Calculated properties

BEEF-vdW on rescaled rev-vdW-DF2 geometries run on CoAl(110) slab with one S atom substituted at the Co site 4.1 Å below its Al/Co-terminated surface (remark: the same calculation in rev-vdW-DF2 missed its lab check on pure metals) finished: substitution energy with S referenced to gas-phase H₂S minus H₂ and Co to ferromagnetic bulk Co = 2.96 eV
RPBE on r2SCAN geometries run on Si on W's site in amorphous Ni55W45, mean over sites (remark: not checked against measurements; a learned potential made the glass; only 1 site gave a value) finished: substitutional defect formation energy (bulk Si and bulk W reservoirs) = -0.72 eV
r²SCAN run on Re_Cu substitutional defect in amorphous Cu₅₀Ta₅₀, mean over sites (remark: not checked against measurements; a learned potential made the glass; only 2 sites gave a value) finished: substitutional defect formation energy (bulk Re and bulk Cu reservoirs) = -0.13 eV
RPBE on r2SCAN geometries run on Si_Zr substitutional defect in amorphous ZrB₂, mean over sites (remark: not checked against measurements; a learned potential made the glass) finished: substitutional defect formation energy (bulk Si and bulk Zr reservoirs) = 2.79 eV
BEEF-vdW on rescaled rev-vdW-DF2 geometries run on Ir_Ni defect 4.3 Å beneath the Al-terminated (100) surface of NiAl (remark: the same calculation in rev-vdW-DF2 missed its lab check on pure metals; the clean slab may be magnetic) finished: incorporation energy of Ir in place of Ni with respect to crystalline Ir and ferromagnetic crystalline Ni = -0.43 eV
r²SCAN run on B on Ni's site in amorphous Ni50Ta50, mean over sites (remark: not checked against measurements; a learned potential made the glass; only 2 sites gave a value) finished: substitutional defect formation energy (bulk B and bulk Ni reservoirs) = 0.13 eV
r2SCAN+rVV10 on rescaled rev-vdW-DF2 geometries run on RuAl(110) slab with one Rh atom substituted at the Ru site 4.2 Å below its Al/Ru-terminated surface (remark: the same calculation in rev-vdW-DF2 missed its lab check on pure metals; the slab may have a lower magnetic state) finished: Rh_Ru defect formation energy with chemical potentials from solid Rh and solid Ru = -1.06 eV
BEEF-vdW on rescaled rev-vdW-DF2 geometries run on CoSi₂(110) slab with one S atom substituted at the Si site 3.8 Å below its Co/Si-terminated surface (remark: the same calculation in rev-vdW-DF2 missed its lab check on pure metals) finished: E_f(S_Si) referenced to H₂S(g) − H₂(g) and solid Si = 1.01 eV
BEEF-vdW on rescaled rev-vdW-DF2 geometries run on MnP-type RhSi(011), Si-terminated, with one top-plane Si replaced by Ir, axes b < a < c (remark: the same calculation in rev-vdW-DF2 missed its lab check on pure metals) finished: Ir_Si defect formation energy with chemical potentials from solid Ir and solid Si = 2.71 eV, seg. energy (ref. like site at depth 4.2 Å, negative favors this site) = -0.84 eV
RPBE on rescaled rev-vdW-DF2 geometries run on single H impurity on a subsurface Co site 4.0 Å deep in ferromagnetic Co(0001), H sits at the side of the vacancy, whose formation is included (remark: the same calculation in rev-vdW-DF2 missed its lab check on pure metals) finished: defect formation energy of substitutional H at Co site, referenced to gaseous ½ H₂ and ferromagnetic elemental Co = 1.85 eV
r²SCAN run on Y_Ta substitutional defect in amorphous TaC, mean over sites (remark: not checked against measurements; a learned potential made the glass) finished: substitutional defect formation energy (bulk Y and bulk Ta reservoirs) = -0.03 eV
BEEF-vdW on rescaled rev-vdW-DF2 geometries run on H substituting for one Ru atom 2.3 Å beneath the stepped Ru(10-15) surface, H sits at the side of the vacancy, whose formation is included (remark: the same calculation in rev-vdW-DF2 missed its lab check on pure metals; metastable, as the impurity lies lower away from the site) finished: substitution energy of H for Ru, H from gaseous ½ H₂, Ru returned to solid Ru = 2.09 eV, seg. energy (ref. like site at depth 3.9 Å, negative favors this site) = -0.54 eV
r2SCAN+rVV10 on rescaled rev-vdW-DF2 geometries run on Ti₅Si₃(0001) slab with one Mg atom substituted at the Ti site 3.8 Å below its Si/Ti-terminated surface (remark: the same calculation in rev-vdW-DF2 missed its lab check on pure metals; the slab may have a lower magnetic state) finished: Mg_Ti defect formation energy with chemical potentials from solid Mg and solid Ti = 1.69 eV
BEEF-vdW on rescaled rev-vdW-DF2 geometries run on substitutional Ir at a top-layer Si site of the Si-terminated TaSi₂(10-12) surface, Ir relaxes off the site (remark: the same calculation in rev-vdW-DF2 missed its lab check on pure metals) finished: Ir_Si defect formation energy with chemical potentials from solid Ir and solid Si = 1.30 eV, seg. energy (ref. like site at depth 4.2 Å, negative favors this site) = 0.04 eV
RPBE on rescaled rev-vdW-DF2 geometries run on S substituting for one Si atom at a depth of 5.0 Å in Si/Ti-terminated TiSi(210), axes b < c < a (remark: the same calculation in rev-vdW-DF2 missed its lab check on pure metals) finished: E_f(S_Si) referenced to H₂S(g) − H₂(g) and solid Si = 0.73 eV
BEEF-vdW on rescaled rev-vdW-DF2 geometries run on H-doped Pt(111) (one substitutional dopant, site 2.3 Å below the surface), H sits at the side of the vacancy, whose formation is included (remark: the same calculation in rev-vdW-DF2 missed its lab check on pure metals) finished: substitution energy of H for Pt, H from gaseous ½ H₂, Pt returned to solid Pt = 0.52 eV, seg. energy (ref. like site at depth 4.6 Å, negative favors this site) = -0.25 eV